[RPBE] 2H-SiC in P63mc, started as wurtzite (remark: doubtful: it includes the strain energy of another functional's geometry): total energy with respect to the P63mc structure (form 1) = 3.89 meV/atom